DFT results

1. Cs6OTe2 in Fm-3m: MACE-MPA-0 (machine-learned potential) polycrystalline longitudinal sound velocity 2.008 km/s, S-wave velocity of the polycrystalline material 0.934 km/s, Debye characteristic temperature from elastic data 88.41 K
2. Ca2Pd2Zn in Immm: DFT (PBEsol) polycrystalline longitudinal sound velocity 4.375 km/s, S-wave velocity of the polycrystalline material 2.268 km/s, Debye characteristic temperature from elastic data 275.3 K
3. HfTaNbIr in F-43m: SevenNet-l3i5 (machine-learned potential) polycrystalline longitudinal sound velocity 4.108 km/s, S-wave velocity of the polycrystalline material 1.492 km/s, Debye characteristic temperature from elastic data 193.8 K
4. Mn2Ni3Cu in P4/mmm: DFT (r2SCAN) polycrystalline longitudinal sound velocity 5.606 km/s, S-wave velocity of the polycrystalline material 3.053 km/s, Debye characteristic temperature from elastic data 448.8 K